Simulation summary

crystal; case; functional; remark; Br 3d5/2 core-electron binding energy (CEBE) from the adsorbate-free substrate's vacuum level on a scale anchored to one measured line [eV]
SiO2 (amorphous, Si-CH3 coverage 4.1 nm⁻²); "Br atom (bonded to Hf; one of 4 alike) of intact adsorbed HfBr4, 0.69 nm⁻² coverage"; HSE06 ΔSCF on r2SCAN+rVV10 geometries; "its lab check passed, but had no case like this; one small patch, and a learned potential made the glass"; 73.44